Computed values

When the HoPdAl (10-10) surface in P-62m is calculated with r2SCAN, the surface energy per unit area is 1.49 J/m2.
When CsYTe3O8 in R-3 is calculated with r²SCAN+rVV10, the bulk modulus B$_0$ is 45 GPa.